Relaxed structures from a DFT study of these cases:
- the reaction Sc(tfac)* + F* + Htfac(g) → Sc(tfac)2* + HF(g) (tfac = trifluoroacetylacetonate) at a top Sc atom (originally bonded to 5 F) on ScF3(100) at its fivefold site
- the reaction Sc(tfac)2* + F* → Sc vacancy + ScF(tfac)2(g) (tfac = trifluoroacetylacetonate) at a top Sc atom (originally bonded to 5 F) on ScF3(100) at its fivefold site
- the reaction Sc* + 3 F* → Sc vacancy + ScF3(g) at a top Sc atom (originally bonded to 5 F) on ScF3(100) at its fivefold site
- the reaction Sc* + 3 F* + 2 Htfac(g) → Sc vacancy + ScF(tfac)2(g) + 2 HF(g) (tfac = trifluoroacetylacetonate) at a top Sc atom (originally bonded to 5 F) on ScF3(100) at its fivefold site
- the etch reaction ScF3(s) + 2 Htfac(g) → ScF(tfac)2(g) + 2 HF(g) (tfac = trifluoroacetylacetonate) of bulk ScF3 (Pm-3m)
- a top Sc atom (originally bonded to 5 F) carrying 1 tfac (the surface has 1 F fewer; tfac = trifluoroacetylacetonate) on ScF3(100) at its fivefold site
- a top Sc atom (originally bonded to 5 F) carrying 2 tfac (the surface has 2 F fewer; tfac = trifluoroacetylacetonate) on ScF3(100) at its fivefold site

They can include metastable forms and reference structures, such as a clean host or a free molecule. Learned potentials proposed many of the starting structures, and made any amorphous part.

A slab (C10F94H8O4Sc30), relaxed in r2SCAN+rVV10 with the first 35 atoms held:
146
Lattice="12.7155 0 0 0 12.7155 0 0 0 32.5" pbc="T T F"
F 8.837 1.39 6.002
F 1.21 3.934 6.002
F 6.298 6.477 6
F 11.379 9.02 6.001
F 3.749 11.561 6.002
Sc 8.912 1.263 7.825
Sc 1.282 3.806 7.824
Sc 6.368 6.349 7.822
Sc 11.455 8.892 7.823
Sc 3.825 11.435 7.824
F 10.866 0.598 7.906
F 0.639 1.844 7.917
F 3.237 3.141 7.907
F 5.725 4.387 7.915
F 8.323 5.684 7.906
F 10.812 6.931 7.918
F 0.694 8.227 7.903
F 3.183 9.474 7.919
F 5.78 10.771 7.904
F 8.268 12.017 7.918
F 4.487 0.663 8.087
F 6.963 1.904 8.101
F 9.573 3.205 8.089
F 12.049 4.447 8.099
F 1.943 5.748 8.091
F 4.419 6.989 8.096
F 7.029 8.292 8.088
F 9.506 9.533 8.1
F 12.117 10.835 8.087
F 1.877 12.076 8.102
Sc 0.005 0.001 8.293
Sc 5.091 2.544 8.293
Sc 10.177 5.087 8.293
Sc 2.548 7.63 8.292
Sc 7.634 10.173 8.293
F 1.305 3.722 9.97
F 6.409 6.212 9.967
F 11.549 8.805 9.963
F 3.921 11.302 9.967
F 8.949 1.19 10.073
F 12.626 0.136 10.201
F 5.082 2.686 10.205
F 10.108 5.19 10.207
F 2.462 7.761 10.212
F 7.516 10.325 10.201
Sc 1.276 3.811 11.923
Sc 6.356 6.348 11.916
F 6.943 8.272 11.94
Sc 11.445 8.898 11.912
F 9.518 9.491 11.93
Sc 3.825 11.437 11.915
F 1.9 12.031 11.89
F 4.426 0.647 11.964
F 1.857 5.744 12.041
F 4.423 6.942 11.999
F 12.063 10.818 12.04
Sc 8.915 1.258 12.099
F 6.966 1.869 12.141
F 3.194 3.231 12.067
F 9.511 3.205 12.099
F 12.07 4.409 12.055
F 10.861 6.987 12.115
F 10.856 0.656 12.238
F 0.698 1.894 12.176
Sc 5.085 2.537 12.245
F 5.762 4.439 12.237
F 8.269 5.767 12.186
F 0.642 8.31 12.232
F 3.225 9.527 12.209
Sc 7.631 10.156 12.248
F 8.302 12.039 12.227
Sc 0.024 12.71 12.24
Sc 10.173 5.086 12.26
Sc 2.542 7.629 12.274
F 5.722 10.833 12.263
F 1.323 3.853 14.008
F 6.296 6.511 13.985
F 11.295 8.997 13.981
F 3.646 11.643 13.978
F 8.912 1.318 14.106
F 4.825 2.461 14.202
F 10.266 5.166 14.21
F 2.616 7.534 14.236
F 7.715 9.893 14.189
F 0.286 12.588 14.196
F 10.826 0.534 15.712
F 7.006 2.005 15.729
Sc 1.309 3.801 15.926
Sc 6.353 6.387 15.896
Sc 11.416 8.896 15.891
Sc 3.784 11.476 15.883
F 8.371 12.021 15.924
F 9.443 3.225 16.034
F 5.667 10.837 15.957
F 5.707 4.504 16.127
F 0.585 8.272 16.095
F 3.193 9.595 16.141
Sc 8.912 1.26 16.21
F 0.667 1.925 16.218
Sc 5.166 2.528 16.229
F 12.15 4.396 16.222
F 8.214 5.762 16.185
F 10.839 7.033 16.175
F 12.091 10.742 16.234
Sc 12.661 12.709 16.228
F 4.456 0.59 16.336
F 3.165 3.17 16.298
Sc 10.177 5.067 16.31
F 1.909 5.663 16.271
F 4.495 6.979 16.303
F 6.966 8.22 16.281
Sc 7.62 10.193 16.277
F 1.939 12.077 16.334
Sc 2.536 7.638 16.368
F 9.583 9.494 16.366
O 7.631 0.894 17.936
O 10.19 1.567 17.956
F 7.384 10.327 18.108
O 12.484 0.043 18.203
O 5.39 2.528 18.202
F 10.214 5.127 18.161
F 2.45 7.736 18.199
C 7.388 0.525 19.102
C 10.42 1.951 19.121
H 8.593 3.07 19.247
H 9.157 12.034 19.22
C 5.361 1.932 19.332
C 12.473 0.591 19.355
F 3.089 2.557 19.558
F 2.019 12.647 19.615
C 6.226 0.982 19.808
C 11.575 1.504 19.842
C 9.49 2.884 19.833
C 8.321 12.334 19.845
H 9.999 3.837 19.985
C 4.244 2.456 20.24
H 7.781 11.442 20.163
C 0.858 0.054 20.277
H 8.683 0.121 20.746
F 4.556 3.689 20.677
F 0.518 11.544 20.716
H 6.054 0.596 20.802
H 11.72 1.871 20.848
H 9.23 2.487 20.817
F 1.072 0.827 21.348
F 4.025 1.685 21.31

A slab (C10F94H8O4Sc30), relaxed in r2SCAN+rVV10 with the first 35 atoms held:
146
Lattice="12.7155 0 0 0 12.7155 0 0 0 32.5" pbc="T T F"
F 8.837 1.39 6.002
F 1.21 3.934 6.002
F 6.298 6.477 6
F 11.379 9.02 6.001
F 3.749 11.561 6.002
Sc 8.912 1.263 7.825
Sc 1.282 3.806 7.824
Sc 6.368 6.349 7.822
Sc 11.455 8.892 7.823
Sc 3.825 11.435 7.824
F 10.866 0.598 7.906
F 0.639 1.844 7.917
F 3.237 3.141 7.907
F 5.725 4.387 7.915
F 8.323 5.684 7.906
F 10.812 6.931 7.918
F 0.694 8.227 7.903
F 3.183 9.474 7.919
F 5.78 10.771 7.904
F 8.268 12.017 7.918
F 4.487 0.663 8.087
F 6.963 1.904 8.101
F 9.573 3.205 8.089
F 12.049 4.447 8.099
F 1.943 5.748 8.091
F 4.419 6.989 8.096
F 7.029 8.292 8.088
F 9.506 9.533 8.1
F 12.117 10.835 8.087
F 1.877 12.076 8.102
Sc 0.005 0.001 8.293
Sc 5.091 2.544 8.293
Sc 10.177 5.087 8.293
Sc 2.548 7.63 8.292
Sc 7.634 10.173 8.293
F 1.288 3.662 9.954
F 6.411 6.215 9.974
F 11.544 8.786 9.97
F 3.925 11.283 9.974
F 8.958 1.194 10.071
F 12.628 0.187 10.198
F 5.069 2.706 10.199
F 10.103 5.181 10.213
F 2.477 7.821 10.204
F 7.514 10.331 10.201
F 4.445 0.635 11.945
Sc 1.277 3.813 11.899
F 1.862 5.75 11.857
Sc 6.357 6.343 11.925
F 6.953 8.268 11.932
Sc 11.445 8.905 11.92
F 9.516 9.494 11.925
Sc 3.819 11.428 11.93
F 1.902 12.046 11.862
F 12.063 4.41 12.048
F 4.432 6.95 12.021
F 12.054 10.819 11.967
Sc 8.915 1.258 12.092
F 6.976 1.881 12.101
F 3.183 3.211 12.081
F 9.521 3.208 12.145
F 10.854 6.992 12.118
F 10.851 0.658 12.244
Sc 5.086 2.529 12.241
F 5.753 4.445 12.24
F 8.272 5.757 12.192
F 3.21 9.515 12.249
Sc 7.629 10.153 12.233
F 8.297 12.036 12.23
Sc 0.025 12.709 12.236
F 0.69 1.909 12.271
Sc 10.176 5.093 12.264
Sc 2.534 7.613 12.256
F 0.633 8.303 12.261
F 5.723 10.812 12.277
F 1.346 4.113 13.942
F 6.36 6.533 14.01
F 11.257 9.015 14.015
F 3.642 11.656 13.968
F 8.87 1.301 14.103
F 4.902 2.463 14.186
F 10.276 5.27 14.237
F 2.567 7.347 14.203
F 7.766 9.825 14.183
F 0.214 12.385 14.156
F 0.646 1.917 15.695
F 10.811 0.486 15.811
F 9.375 3.263 15.797
Sc 1.275 3.79 15.826
F 5.689 10.741 15.785
F 8.368 12.006 15.787
Sc 6.352 6.382 15.921
Sc 11.399 8.9 15.928
F 3.177 9.491 15.888
Sc 3.792 11.403 15.886
F 6.999 1.955 15.965
F 0.549 8.225 16.04
F 5.724 4.505 16.091
Sc 8.937 1.26 16.186
F 3.103 3.148 16.192
F 12.113 4.383 16.194
Sc 7.628 10.214 16.19
Sc 0.002 12.711 16.211
F 4.478 0.53 16.251
Sc 5.098 2.507 16.266
Sc 10.15 5.019 16.28
F 8.222 5.769 16.338
F 4.494 6.964 16.314
F 10.804 7.027 16.337
Sc 2.513 7.597 16.312
F 1.941 11.98 16.28
F 1.865 5.631 16.363
F 6.986 8.229 16.36
F 9.543 9.489 16.439
F 12.065 10.716 16.393
O 10.175 1.964 17.849
F 0.14 0.583 17.968
O 7.927 0.681 18.005
F 5.074 2.595 18.122
F 2.418 7.849 18.139
O 7.136 10.7 18.068
F 4.001 10.917 18.137
O 10.322 4.726 18.24
F 5.142 9.15 18.722
C 6.259 11.255 18.815
F 10.577 12.263 18.893
C 7.22 0.805 19.021
C 10.708 1.941 18.968
C 4.99 10.423 19.026
C 10.992 4.378 19.277
C 6.283 12.494 19.387
H 7.986 2.754 19.454
H 12.288 6.044 19.477
C 10.751 0.583 19.716
C 11.188 3.059 19.674
C 7.284 2.034 19.871
H 6.292 2.479 19.925
H 5.505 0.035 20.092
C 11.562 5.5 20.088
F 4.448 10.534 20.227
H 10.768 6.205 20.341
F 11.862 0.401 20.427
F 9.72 0.553 20.602
H 11.713 2.881 20.601
H 7.592 1.76 20.881
H 12.051 5.153 20.995

A slab (C10F94H8O4Sc30), relaxed in r2SCAN+rVV10 with the first 35 atoms held:
146
Lattice="12.7155 0 0 0 12.7155 0 0 0 32.5" pbc="T T F"
F 8.837 1.39 6.002
F 1.21 3.934 6.002
F 6.298 6.477 6
F 11.379 9.02 6.001
F 3.749 11.561 6.002
Sc 8.912 1.263 7.825
Sc 1.282 3.806 7.824
Sc 6.368 6.349 7.822
Sc 11.455 8.892 7.823
Sc 3.825 11.435 7.824
F 10.866 0.598 7.906
F 0.639 1.844 7.917
F 3.237 3.141 7.907
F 5.725 4.387 7.915
F 8.323 5.684 7.906
F 10.812 6.931 7.918
F 0.694 8.227 7.903
F 3.183 9.474 7.919
F 5.78 10.771 7.904
F 8.268 12.017 7.918
F 4.487 0.663 8.087
F 6.963 1.904 8.101
F 9.573 3.205 8.089
F 12.049 4.447 8.099
F 1.943 5.748 8.091
F 4.419 6.989 8.096
F 7.029 8.292 8.088
F 9.506 9.533 8.1
F 12.117 10.835 8.087
F 1.877 12.076 8.102
Sc 0.005 0.001 8.293
Sc 5.091 2.544 8.293
Sc 10.177 5.087 8.293
Sc 2.548 7.63 8.292
Sc 7.634 10.173 8.293
F 8.969 1.121 10.028
F 1.381 3.716 9.968
F 6.433 6.203 9.996
F 11.533 8.761 9.972
F 3.904 11.281 9.965
F 12.584 0.164 10.195
F 5.016 2.723 10.202
F 10.085 5.285 10.2
F 2.444 7.76 10.21
F 7.536 10.389 10.197
F 4.435 0.64 11.878
F 9.544 3.181 11.89
Sc 1.277 3.814 11.917
F 12.087 4.459 11.894
F 4.432 6.965 11.934
F 6.996 8.273 11.89
Sc 11.453 8.883 11.929
F 9.535 9.524 11.922
Sc 3.828 11.441 11.911
F 1.9 12.057 11.903
Sc 8.909 1.267 12.009
F 6.98 1.877 12.019
Sc 6.365 6.348 11.974
F 12.098 10.817 11.974
F 0.654 1.905 12.114
F 1.9 5.725 12.083
Sc 5.086 2.527 12.246
F 3.175 3.197 12.219
Sc 10.181 5.059 12.239
F 0.643 8.267 12.223
F 3.204 9.543 12.216
Sc 7.639 10.155 12.23
F 5.723 10.824 12.247
Sc 0.014 12.712 12.212
F 10.822 0.624 12.293
F 5.746 4.429 12.271
F 8.277 5.713 12.266
F 10.827 6.982 12.267
Sc 2.563 7.627 12.272
F 8.293 12.07 12.299
F 1.102 3.84 14.005
F 6.211 6.629 13.984
F 11.373 9.153 13.954
F 3.673 11.672 13.986
F 8.856 1.589 14.059
F 0.306 0.018 14.18
F 5.001 2.16 14.17
F 10.408 4.64 14.156
F 2.666 7.554 14.232
F 7.697 9.881 14.167
F 8.396 5.885 15.438
F 5.679 4.402 15.58
F 11.029 7.018 15.62
F 10.909 0.897 15.726
F 8.366 12.041 15.774
Sc 1.245 3.852 15.916
Sc 6.444 6.261 15.933
Sc 11.509 8.927 15.869
F 12.091 10.86 15.946
Sc 3.819 11.496 15.892
Sc 8.914 1.231 16.028
F 5.701 10.848 15.991
F 3.105 3.172 16.096
Sc 10.171 5.238 16.145
F 0.689 8.354 16.067
Sc 12.705 0.062 16.178
F 7.008 1.831 16.155
Sc 5.097 2.567 16.229
F 1.885 5.686 16.245
F 3.248 9.619 16.183
Sc 7.653 10.12 16.236
F 12.1 4.415 16.348
F 4.547 6.912 16.302
F 7.014 8.18 16.327
F 9.62 9.459 16.262
F 4.423 0.59 16.428
F 0.678 1.97 16.423
Sc 2.634 7.634 16.361
F 1.934 12.107 16.364
O 9.336 3.358 16.929
O 7.05 5.292 17.661
F 10.137 5.895 17.888
O 9.177 0.637 17.982
F 5.213 2.913 18.052
F 7.601 10.492 18.059
O 11.968 12.49 18.051
C 9.339 3.361 18.245
F 2.462 7.724 18.189
F 11.681 9.267 18.186
H 11.168 2.238 18.305
F 0.744 10.444 18.64
C 7.226 4.643 18.712
C 11.37 11.59 18.728
C 10.607 2.943 18.913
C 8.278 3.779 19.037
H 11.201 3.855 19.033
C 12.194 10.31 18.982
C 9.093 12.569 18.962
H 7.036 0.289 19.279
C 10.107 11.612 19.262
F 5.109 5.468 19.411
H 10.432 2.53 19.906
C 6.261 4.991 19.866
H 9.832 10.809 19.93
C 7.904 12.685 19.853
H 8.355 3.536 20.089
F 12.112 9.863 20.225
H 7.699 11.756 20.377
H 8.117 0.749 20.594
F 6.833 5.949 20.629
F 6.014 3.944 20.662

A slab (C10F94H8O4Sc30), relaxed in r2SCAN+rVV10 with the first 35 atoms held:
146
Lattice="12.7155 0 0 0 12.7155 0 0 0 32.5" pbc="T T F"
F 8.837 1.39 6.002
F 1.21 3.934 6.002
F 6.298 6.477 6
F 11.379 9.02 6.001
F 3.749 11.561 6.002
Sc 8.912 1.263 7.825
Sc 1.282 3.806 7.824
Sc 6.368 6.349 7.822
Sc 11.455 8.892 7.823
Sc 3.825 11.435 7.824
F 10.866 0.598 7.906
F 0.639 1.844 7.917
F 3.237 3.141 7.907
F 5.725 4.387 7.915
F 8.323 5.684 7.906
F 10.812 6.931 7.918
F 0.694 8.227 7.903
F 3.183 9.474 7.919
F 5.78 10.771 7.904
F 8.268 12.017 7.918
F 4.487 0.663 8.087
F 6.963 1.904 8.101
F 9.573 3.205 8.089
F 12.049 4.447 8.099
F 1.943 5.748 8.091
F 4.419 6.989 8.096
F 7.029 8.292 8.088
F 9.506 9.533 8.1
F 12.117 10.835 8.087
F 1.877 12.076 8.102
Sc 0.005 0.001 8.293
Sc 5.091 2.544 8.293
Sc 10.177 5.087 8.293
Sc 2.548 7.63 8.292
Sc 7.634 10.173 8.293
F 1.278 3.719 9.967
F 6.387 6.223 9.969
F 11.55 8.822 9.965
F 3.916 11.301 9.968
F 8.949 1.199 10.072
F 12.63 0.134 10.207
F 5.107 2.672 10.203
F 10.143 5.167 10.206
F 2.478 7.766 10.213
F 7.503 10.318 10.199
Sc 1.282 3.811 11.92
Sc 6.356 6.345 11.921
Sc 11.444 8.904 11.916
F 9.516 9.495 11.932
Sc 3.819 11.437 11.914
F 1.894 12.037 11.896
F 4.432 0.642 11.971
F 3.198 3.217 12.011
F 1.859 5.746 12.013
F 4.427 6.948 12.041
F 6.938 8.271 11.954
Sc 8.914 1.26 12.098
F 9.521 3.205 12.125
F 12.079 4.412 12.123
F 8.271 5.762 12.121
F 10.867 6.992 12.085
F 12.062 10.823 12.057
F 10.854 0.656 12.237
F 0.693 1.899 12.199
F 6.969 1.876 12.15
Sc 5.084 2.535 12.245
F 5.752 4.438 12.23
F 0.642 8.314 12.23
F 3.219 9.528 12.218
Sc 7.626 10.159 12.24
F 8.295 12.041 12.205
Sc 10.174 5.093 12.257
Sc 2.539 7.629 12.276
F 5.713 10.832 12.272
Sc 0.021 12.714 12.257
F 1.452 3.858 13.989
F 6.362 6.453 14.001
F 11.299 8.991 13.993
F 3.603 11.655 13.972
F 8.905 1.284 14.103
F 4.811 2.479 14.202
F 10.178 5.286 14.197
F 2.593 7.516 14.24
F 7.719 9.898 14.177
F 0.25 12.585 14.227
F 7 2.029 15.729
F 10.803 0.543 15.79
F 9.452 3.235 15.899
Sc 1.319 3.811 15.9
Sc 6.37 6.377 15.919
Sc 11.411 8.903 15.906
F 5.647 10.843 15.922
Sc 3.766 11.479 15.871
F 8.352 12.033 15.9
F 12.155 4.419 15.976
F 0.58 8.272 16.105
F 3.177 9.596 16.116
Sc 8.888 1.287 16.202
F 0.674 1.938 16.197
Sc 5.154 2.532 16.236
F 5.699 4.505 16.163
F 10.813 7.054 16.236
F 6.978 8.221 16.235
Sc 7.609 10.206 16.25
Sc 12.648 0.012 16.272
F 4.439 0.59 16.308
F 3.168 3.178 16.322
Sc 10.189 5.056 16.281
F 1.908 5.664 16.316
F 8.215 5.75 16.322
F 4.504 6.985 16.29
F 12.088 10.749 16.306
Sc 2.538 7.637 16.369
F 9.577 9.523 16.362
F 1.929 12.079 16.405
O 7.632 0.821 17.916
O 10.058 1.779 17.977
F 10.518 4.92 18.093
F 7.313 10.285 18.078
O 12.389 0.208 18.228
O 5.382 2.433 18.201
F 2.473 7.786 18.199
C 7.38 0.413 19.065
C 10.383 2.114 19.129
F 8.452 3.533 19.144
H 9.219 12.045 19.202
C 5.312 1.753 19.283
C 12.395 0.694 19.412
F 2.985 2.135 19.376
C 6.174 0.798 19.744
H 1.65 0.017 19.844
C 8.333 12.24 19.803
C 11.493 1.658 19.857
C 9.419 3.045 19.917
H 7.839 11.293 20.018
C 4.106 2.157 20.131
C 0.693 0.121 20.352
F 10.051 4.042 20.533
F 4.247 3.407 20.591
H 0.367 11.832 20.636
H 5.976 0.359 20.711
H 8.613 12.7 20.751
H 11.612 2.028 20.866
F 8.812 2.321 20.897
F 3.893 1.353 21.183
H 0.812 0.719 21.252

A molecule (C10F7H8O4Sc), relaxed in r2SCAN+rVV10:
30
C10F7H8O4Sc
Sc -0.096 -0.656 -0.98
F -0.247 -1.673 -2.503
O -1.945 -0.291 -0.1
C -2.53 -0.84 0.882
C -3.929 -0.266 1.145
F -3.841 1.041 1.434
F -4.557 -0.869 2.165
F -4.697 -0.396 0.056
C -2.046 -1.847 1.696
C -0.767 -2.407 1.498
C -0.286 -3.513 2.382
O 0.022 -2.022 0.587
H -2.666 -2.217 2.496
H -0.994 -3.759 3.168
H 0.672 -3.227 2.818
H -0.099 -4.396 1.768
O 1.881 -0.156 -0.57
C 2.541 0.905 -0.786
C 4.009 0.797 -0.354
F 4.083 0.549 0.962
F 4.61 -0.211 -0.998
F 4.708 1.916 -0.598
C 2.081 2.085 -1.339
C 0.741 2.235 -1.753
C 0.284 3.517 -2.372
O -0.125 1.321 -1.632
H 2.766 2.908 -1.464
H -0.589 3.882 -1.83
H -0.044 3.314 -3.394
H 1.06 4.277 -2.384
